Simulation summary

LAK on r2SCAN geometries run on amorphous InGaZnO4, O atom (bonded to 3 In and 1 Ga; 2.75 Å from the defect) at an O vacancy (charge +2; the missing O was bonded to 2 In and 1 Ga; nearest metals In at 2.3 Å, In at 2.5 Å, Ga at 3.0 Å, In at 3.2 Å and Ga at 3.4 Å) (remark: such values missed their lab check; a learned potential made the glass) finished: ¹⁷O C_Q = -2.21 MHz
r2SCAN ΔSCF on r2SCAN+rVV10 geometries run on α-quartz SiO2(0001) with 9.7 F per nm² (remark: its lab check passed, but had no case like this) finished: binding energy E_b of the 2p3/2 level of interior silicon approximately 5 Å deep (with respect to the vacuum level, aligned to one measured peak) = 109.69 eV, binding energy E_b of the 1s level of interior oxygen approximately 5 Å deep (with respect to the vacuum level, aligned to one measured peak) = 539.00 eV